First-principles data

Task: estimate the r2SCAN+D3(BJ) result for In2GaAlP3Sb (Cm) (remark: doubtful: it includes the strain energy of another functional's geometry).
Answer: ΔH_mix relative to In3AlP3Sb (R3m) and Ga3AlP3Sb (R3m) 12.94 meV/atom